Computed values

tetragonal Ti2V2Mn (I4/mmm, No. 139) | HSE06 hybrid DFT | average DOS within approximately ±0.4 eV of the Fermi level 0.522 states/eV per atom
cubic HfGe (Fm-3m, No. 225) | DFT (PBEsol) | average DOS within approximately ±0.4 eV of the Fermi level 0.270 states/eV per atom | G_VRH 47.12 GPa | VRH-averaged elastic modulus E 125.8 GPa | elastic stiffness constant C11 298.6 GPa | elastic stiffness constant C12 40.78 GPa | elastic stiffness constant C44 20.24 GPa
monoclinic ordered InSn0.25Ge0.75Bi (Cm, No. 8) | DFT (PBEsol) | average DOS within approximately ±0.4 eV of the Fermi level 0.519 states/eV per atom
tetragonal LaMn2AlGaC (P4mm, No. 99) | DFT (PBEsol) | average DOS within approximately ±0.4 eV of the Fermi level 0.597 states/eV per atom | spin polarization P close to the Fermi level -19.64 % | highest Gamma-point phonon wavenumber of the calculated cell 633.4 cm⁻¹ | maximum site-projected spin moment 0.860 Bohr magnetons | energy relative to the composition-weighted average of LaMn2Al2C and LaMn2Ga2C in their P4/mmm forms -1.053 meV atom⁻¹